Computed values

compound; space group; method; result
Rb2ZnGe; Cmcm; r²SCAN; "mh* (∥ a) 1.1 m0; hole effective mass along the c axis 1.2 m0; b-axis hole effective mass 3.5 m0"
CaAg2F8; C2/c; HSE06; calculated bandgap 3.50 eV
Ba2LaMnSe5; Cmc21; r2SCAN+rVV10; "Mn quadrupolar coupling constant CQ (absolute value) 42.0 MHz; highest-frequency Mn NQR line 11.5 MHz"
Ag2ZnSiO4; Pc; r²SCAN; "bulk-to-shear modulus ratio 6.16; longitudinal sound velocity 4.80 km s⁻¹; vt 1.76 km s⁻¹; mean acoustic wave velocity 1.99 km s⁻¹; Debye temperature (ΘD) 253 K; minimum lattice contribution to the thermal conductivity 0.84 W m-1 K-1"
Zn2MnO3; Cc; r2SCAN+U; "average atomic basin volume of zinc from Bader analysis 10.6 Å³; average atomic basin volume of manganese from Bader analysis 11.8 Å³; average atomic basin volume of oxygen from Bader analysis 13.6 Å³"
Ca2FeO4; Pbam; r2SCAN+U; "saturation magnetic polarisation Js 0.56 T; electron spin polarisation at εF 100 %"
SrAu11Sn; C2/m; r²SCAN; avg. Im ε_inter for λ from 800 to 2500 nm 53
Sc6NS5; C2/m; r²SCAN; "unscreened Drude plasma frequency ħω_p 3.70 eV; smallest eigenvalue of the unscreened plasma frequency tensor 3.33 eV; energy of the lowest-lying plasmon 11.81 eV; plasmonic quality factor −ε1/ε2 at 633 nm 0.78; solar-weighted absorptance of an optically thick sample 45 %; visible light transmission (VLT) through a 10 nm film 68 %"
Ca8PtSn2; C2/m; r²SCAN; bulk resistivity times mean free path along the axis where the product is largest 91.2 ×10⁻¹⁶ Ω m²
Ba3La3Ti4NbO18; R3m; r²SCAN; "electric field gradient Vzz at Nb 1.05 ×10²¹ V/m²; EFG asymmetry (Nb) 0.00; Nb quadrupolar coupling constant CQ (absolute value) 8.09 MHz; highest-frequency Nb NQR line 1.35 MHz"
Rb2U2S5; Cmce; r2SCAN+rVV10; valence-band separation Ev1 − Ev2 within the VBM spin channel 0.06 eV
Tl3Ca2OsO6; C2/m; r²SCAN; ΔHf -1.67 eV/atom
CsBeCrSe3; Cmcm; r2SCAN+rVV10; "E_hull 0.0 meV atom⁻¹; crystal binding energy relative to isolated atoms 3.83 eV/atom; ρ_calc 4.89 g/cm³"
La2MnGe3; Pmm2; r²SCAN; net magnetic moment μ 0.58 Bohr magnetons per atom
Ca2Pt3Si5; Ibam; r²SCAN; "electric field gradient Vzz at Ca 1.42 ×10²¹ V/m²; EFG asymmetry (Ca) 0.90; Ca quadrupolar coupling constant CQ (absolute value) 1.40 MHz; highest-frequency Ca NQR line 0.275 MHz"
SrAg2Ge2; I4/mmm; r²SCAN; D(EF) 0.29 per eV per atom
Y2IrGa2; C2/m; r²SCAN; "Y 4d electron count per atom (filled states) 1.9; EF-referenced center of mass of the occupied Y 4d partial DOS -2.07 eV; Ir 5d electron count per atom (filled states) 8.0; EF-referenced center of mass of the occupied Ir 5d partial DOS -2.57 eV; Ga 4s electron count per atom (filled states) 1.1; EF-referenced center of mass of the occupied Ga 4s partial DOS -6.57 eV"
Tl2MnBr3F; Immm; r2SCAN+U+rVV10; "b-axis hole effective mass 0.41 m0; mh* (∥ a) 0.67 m0; hole effective mass along the c axis 1.9 m0"
Sc2AuAs; Cmcm; r²SCAN; "As 4p electron count per atom (filled states) 4.1; EF-referenced center of mass of the occupied As 4p partial DOS -2.84 eV"
RbLiGaF6; Imma; r²SCAN; net magnetic moment μ 0.11 Bohr magnetons per atom
NaCu3ZrTe4; P-43m; r2SCAN+rVV10; valence-band separation Ev1 − Ev2 0.00 eV
U4PdGa12; Im-3m; r²SCAN; net magnetic moment μ 0.00 Bohr magnetons per atom
TiV4Mn5; P4/mmm; r²SCAN; "Im ε_inter at ħω = 0.5 eV 52; Im ε_inter at ħω = 0.75 eV 45; Im ε_inter at ħω = 1 eV 36; Im ε_inter at ħω = 1.25 eV 26; Im ε_inter at ħω = 1.5 eV 25; Im ε_inter at ħω = 2 eV 18"
Fe2Ni2Ir; C2/m; r²SCAN; "mean net atomic charge of Fe from Bader analysis 0.54 e; mean net atomic charge of Ni from Bader analysis -0.07 e; mean net atomic charge of Ir from Bader analysis -0.93 e"
CsLaGeSe4; P21; r2SCAN+rVV10; "b-axis hole effective mass 0.26 m0; effective hole mass along a direction 2° from the a axis 3.1 m0; hole effective mass at 2 degrees from the direction perpendicular to the ab plane 14 m0"
Pr3Mn2Sb3O14; R-3m; r2SCAN+U; "conduction-band density-of-states effective mass 0.26 m0; conduction band effective density of states Nc at 300 K 3.4e+18 cm⁻³; energy distance to the next-lowest conduction band with the same spin orientation 1.50 eV; absolute energy difference between the majority- and minority-spin conduction band edges 0.09 eV; effective mass of holes 8.1 m0; density-of-states mass md* for holes 10 m0"
LiIr; P-6m2; r²SCAN; "shear modulus of elasticity 65.9 GPa; Young modulus 173 GPa; Poisson ratio 0.32; ρ_calc 12.5 g/cm³; bulk modulus −V(∂P/∂V) 141 GPa; universal elastic anisotropy (AU) 4.0"
C30H22Co2N4O10; P-1; r2SCAN+rVV10; effective mass of electrons at an angle of 7° to the crystallographic b axis 15 m0
BaPTe3; P21/c; r2SCAN+rVV10; valence-band separation Ev1 − Ev2 0.00 eV
C7H9FN2O2; P-1; r2SCAN+rVV10; calculated bandgap 3.41 eV
Zr11Ni4Zn9; Cmmm; r²SCAN; "electric field gradient Vzz at Ni 5.23 ×10²¹ V/m²; EFG asymmetry (Ni) 0.63; Ni quadrupolar coupling constant CQ (absolute value) 20.5 MHz; highest-frequency Ni NQR line 10.9 MHz"
CaPdZn2Ge; Imm2; r²SCAN; "unscreened Drude plasma frequency ħω_p 5.59 eV; smallest eigenvalue of the unscreened plasma frequency tensor 5.14 eV; energy of the lowest-lying plasmon 13.08 eV; plasmonic quality factor −ε1/ε2 at 633 nm 0.62; solar-weighted absorptance of an optically thick sample 36 %; visible light transmission (VLT) through a 10 nm film 36 %"